First-principles data

Q: What does DD-PBE0 on HSE06 geometries give for B on Ga's site next to Mn on Ga's site in wurtzite GaN (space group P63mc) (charge +2, spin 1, about Cs symmetry, nucleus: Ga with 4 N at 1.93 to 2.01 Å, 3.18 Å from the atom with the most spin, mean of 2 alike) (remark: the isotropic part lacks core polarization)?
A: The ⁶⁹Ga isotropic hyperfine coupling is 27.4 MHz and the dipolar hyperfine coupling T(⁶⁹Ga) (A∥ = A_iso + 2T) is 2.28 MHz.